Calculated properties

Compound & Space group & Method & Remark & Mixing energy relative to SiS₂ and HfS₂ in the P3̄m1 structure [meV/atom] \\
\hline
Hf2SiS6 & P-31m & HSE06+D3(BJ) & doubtful: it includes the strain energy of another functional's geometry & 99.72 \\